DFT results

We ran harmonic transition-state theory on optB88-vdW//rev-vdW-DF2 on C–B bond scission in BC* to give C* and B* on Ru(10-15) (remark: the same calculation in rev-vdW-DF2 missed its lab check on barriers) and found that its log10 k_fwd (s⁻¹) at 200 °C is 1.2, its log10 k_fwd (s⁻¹) at 300 °C is 3.2, its log10 k_fwd (s⁻¹) at 400 °C is 4.6 and its lg(k_rev/s⁻¹) at 300 °C, site-normalised, unit coverages is 2.7. When the reaction HCl* → Cl* + H* on Si-terminated C54-TiSi2(111) is calculated with harmonic transition-state theory on RPBE//rev-vdW-DF2, the log10 k_fwd (s⁻¹) at 200 °C is 9.8, the log10 k_fwd (s⁻¹) at 300 °C is 10.1, the log10 k_fwd (s⁻¹) at 400 °C is 10.3, the lg(k_rev/s⁻¹) at 300 °C, site-normalised, unit coverages is 4.3 and the log10 of the fraction of gas-phase collisions with the surface that lead to reaction at 300 °C is -4.3. We ran harmonic transition-state theory on rev-vdW-DF2 on the elementary step CH3CHCH* + * → CH3CCH* + H* on Ir(111) (remark: this method missed its lab check on barriers) and found that its log10 k_fwd (s⁻¹) at 200 °C is 10.8, its log10 k_fwd (s⁻¹) at 300 °C is 11.2, its log10 k_fwd (s⁻¹) at 400 °C is 11.5 and its lg(k_rev/s⁻¹) at 300 °C, site-normalised, unit coverages is 5.9. When the elementary step CCHCHCHCC* + * → CCCHCHCC* + H* on Mo(111) is calculated with harmonic transition-state theory on r2SCAN+rVV10//rev-vdW-DF2 (remark: the same calculation in rev-vdW-DF2 missed its lab check on barriers), the log10 k_fwd (s⁻¹) at 200 °C is 8.7, the log10 k_fwd (s⁻¹) at 300 °C is 9.5, the log10 k_fwd (s⁻¹) at 400 °C is 10.1 and the lg(k_rev/s⁻¹) at 300 °C, site-normalised, unit coverages is 2.3. We ran harmonic transition-state theory on rev-vdW-DF2 on AlFI2* → AlFI* + I* on the Al-terminated Al3Ta(110) surface (remark: this method missed its lab check on barriers) and found that its log10 k_fwd (s⁻¹) at 200 °C is 7.6, its log10 k_fwd (s⁻¹) at 300 °C is 8.4, its log10 k_fwd (s⁻¹) at 400 °C is 9.1, its lg(k_rev/s⁻¹) at 300 °C, site-normalised, unit coverages is 12.3 and its log10 of the fraction of gas-phase collisions with the surface that lead to reaction at 300 °C is 0.0. When N(CH3)2* → CH3NCH2* + H* on the Si-terminated TaSi2(10-12) surface is calculated with harmonic transition-state theory on optB88-vdW//rev-vdW-DF2 (remark: the same calculation in rev-vdW-DF2 missed its lab check on barriers), the log10 k_fwd (s⁻¹) at 200 °C is -0.9, the log10 k_fwd (s⁻¹) at 300 °C is 1.7, the log10 k_fwd (s⁻¹) at 400 °C is 3.5 and the lg(k_rev/s⁻¹) at 300 °C, site-normalised, unit coverages is 2.8. When cyclo[C(CHC)CCHCHCH]* + * → cyclo[C(CHC)CCCHCH]* + H* over Rh(211) is calculated with harmonic transition-state theory on r2SCAN+rVV10//rev-vdW-DF2 (remark: the same calculation in rev-vdW-DF2 missed its lab check on barriers; the slab's lower magnetic state isn't used), the log10 k_fwd (s⁻¹) at 200 °C is 6.8, the log10 k_fwd (s⁻¹) at 300 °C is 7.9, the log10 k_fwd (s⁻¹) at 400 °C is 8.7 and the lg(k_rev/s⁻¹) at 300 °C, site-normalised, unit coverages is 7.6. When cyclo[CH(SiH2)CHCHCHCH]_ads → cyclo[CH(SiH)CHCHCHCH]_ads + H_ads at the Co/Si-terminated CoSi2(110) surface is calculated with harmonic transition-state theory on optB88-vdW//rev-vdW-DF2 (remark: the same calculation in rev-vdW-DF2 missed its lab check on barriers; the saddle has no imaginary mode on a rigid slab), the log10 k_fwd (s⁻¹) at 200 °C is 9.4, the log10 k_fwd (s⁻¹) at 300 °C is 10.0, the log10 k_fwd (s⁻¹) at 400 °C is 10.5 and the lg(k_rev/s⁻¹) at 300 °C, site-normalised, unit coverages is 12.5. We ran harmonic transition-state theory on rev-vdW-DF2 on the formation of CH3C(CH2)(CH3)NH2* and H* from (CH3)3CNH2* on the Mo/N-terminated β-Mo2N(001) slab (remark: this method missed its lab check on barriers) and found that its log10 k_fwd (s⁻¹) at 200 °C is 6.7, its log10 k_fwd (s⁻¹) at 300 °C is 7.6, its log10 k_fwd (s⁻¹) at 400 °C is 8.3, its lg(k_rev/s⁻¹) at 300 °C, site-normalised, unit coverages is 5.2 and its log10 of the fraction of gas-phase collisions with the surface that lead to reaction at 300 °C is 0.0. We ran harmonic transition-state theory on optB88-vdW//rev-vdW-DF2 on the elementary step SiI3CH3* + * → SiI2CH3* + I* on Cu(111) (remark: the same calculation in rev-vdW-DF2 missed its lab check on barriers) and found that its log10 k_fwd (s⁻¹) at 200 °C is 12.5, its log10 k_fwd (s⁻¹) at 300 °C is 12.6, its log10 k_fwd (s⁻¹) at 400 °C is 12.7, its lg(k_rev/s⁻¹) at 300 °C, site-normalised, unit coverages is 7.3 and its log10 of the fraction of gas-phase collisions with the surface that lead to reaction at 300 °C is 0.0. When SiHI3* → SiHI2* + I* on the Si-terminated NbSi2(10-12) surface is calculated with harmonic transition-state theory on optB88-vdW//rev-vdW-DF2 (remark: the same calculation in rev-vdW-DF2 missed its lab check on barriers; an adsorbate has partly split; the barrier may be too low, as DFT didn't follow the whole path), the log10 k_fwd (s⁻¹) at 200 °C is 11.8, the log10 k_fwd (s⁻¹) at 300 °C is 11.9 and the log10 k_fwd (s⁻¹) at 400 °C is 12.0. When the reaction Ni(acac)* + H* → Ni* + Hacac* on Al/Ni-terminated NiAl(110) (Hacac: acetylacetone (enol), acac: acetylacetonate) is calculated with harmonic transition-state theory on RPBE//rev-vdW-DF2 (remark: the saddle is only one stage's, and another may be higher; DFT didn't follow the whole path), the log10 of the forward rate constant in site⁻¹ s⁻¹ at 200 °C and unit coverages is -9.9, the log10 of the forward rate constant in site⁻¹ s⁻¹ at 300 °C and unit coverages is -6.3, the log10 of the forward rate constant in site⁻¹ s⁻¹ at 400 °C and unit coverages is -3.7 and the lg(k_rev/s⁻¹) at 300 °C, site-normalised, unit coverages is 13.1. We ran harmonic transition-state theory on RPBE//rev-vdW-DF2 on the reaction Al(CH3CH(CH2)CH3)3I* → Al(CH3CH(CH2)CH3)3* + I* on Al-terminated Al3Ti(110) (remark: no saddle was found on the path) and found that its log10 k_fwd (s⁻¹) at 200 °C is 10.2, its log10 k_fwd (s⁻¹) at 300 °C is 10.7, its log10 k_fwd (s⁻¹) at 400 °C is 11.1 and its lg(k_rev/s⁻¹) at 300 °C, site-normalised, unit coverages is 13.1. When decomposition of adsorbed Ir(PF3)3 to adsorbed Ir(PF3)2 and adsorbed PF3 on Al/Ir-terminated IrAl(110) is calculated with harmonic transition-state theory on r2SCAN+rVV10//rev-vdW-DF2 (remark: the same calculation in rev-vdW-DF2 missed its lab check on barriers; a lower path, on which other bonds change too, may exist), the log10 k_fwd (s⁻¹) at 200 °C is 3.3, the log10 k_fwd (s⁻¹) at 300 °C is 5.2, the log10 k_fwd (s⁻¹) at 400 °C is 6.5 and the lg(k_rev/s⁻¹) at 300 °C, site-normalised, unit coverages is -4.4. We ran harmonic transition-state theory on r2SCAN+rVV10//rev-vdW-DF2 on the reaction Al(CH3)(Cp)* → Al(CH3)* + (Cp)* on Al-terminated RuAl(100) (remark: the same calculation in rev-vdW-DF2 missed its lab check on barriers) and found that its log10 k_fwd (s⁻¹) at 200 °C is 6.5, its log10 k_fwd (s⁻¹) at 300 °C is 7.8, its log10 k_fwd (s⁻¹) at 400 °C is 8.8 and its lg(k_rev/s⁻¹) at 300 °C, site-normalised, unit coverages is 11.6.